Computed values

At the DFT-PBE level, ordered Ga₀.₅Al₀.₅N in Cm shows a unit-cell parameter a of 11.65 Å, a b lattice parameter of 3.173 Å and a unit-cell edge length c of 5.490 Å.

At the PBE+D3(BJ) level, a 2D form of Sc₂Sb₂S₃Te₃ in Cm (1 layer) shows a computed E_g (direct) of 1.277 eV.